Calculated properties

cubic Mg4GeSiO8 (space group F-43m, #216) / r2SCAN / E_f -2.79 eV/atom